crystal; symmetry; functional; result
La2CeAu3Te3; P-62m; PBE; E_f -1.1 eV atom⁻¹
InGa₃O₃N₂; P6₃mc; r²SCAN; mean atomic volume 12 Å³ per atom